Calculated properties

According to HSE06//r2SCAN+rVV10, the reaction 1/2 Cl2(g) → Cl(surface) on bare buckled-dimer Si(100), p(2×2) cell, following chlorine adsorption to 10.2 × 10¹⁴ cm⁻² (surface unit cell of 1.18 nm²) (remark: r2SCAN+rVV10 missed its lab check on metals; a rebuilt layer, which a real surface needn't reach) has a mean reaction energy between zero coverage and this coverage of -2.16 eV and an average ΔE of reaction over the coverage range from 8.5 per nm² to the present coverage of -1.69 eV.

According to rev-vdW-DF2//r2SCAN+rVV10, the reaction H(surface) + 1/2 Br2(g) → Br(surface) + 1/2 H2(g) on Si0.5Ge0.5(100)-(2×1), with one H on each dimer atom, after replacing 4.9 H per nm² by Br (1.23 nm² cell) (remark: r2SCAN+rVV10 missed its lab check on metals; one random arrangement of the alloy) has a mean reaction energy between zero coverage and this coverage of -1.32 eV.

At the r2SCAN+rVV10 level, the reaction O(g) → O(surface) on 4H-SiC(0001), with one H on each top Si atom, after adsorbing 24.4 O per nm² (surface unit cell of 0.98 nm²) (remark: this method missed its lab check on metals; a rebuilt layer, which a real surface needn't reach; on the hexagonally stacked one of this polytype's two terraces) shows a mean reaction energy between zero coverage and this coverage of -6.59 eV.

At the RPBE//r2SCAN+rVV10 level, the reaction HCl(g) → HCl(surface, split or whole) on HCl-modified hydroxylated α-cristobalite SiO2(101), starting from 4.9 single silanols per nm² and adsorbing 4.9 HCl per nm² (surface unit cell of 1.63 nm²) (remark: not checked against measurements) shows a mean reaction energy between zero coverage and this coverage of -0.16 eV and an average ΔE of reaction over the coverage range from 3.7 per nm² to the present coverage of -0.26 eV.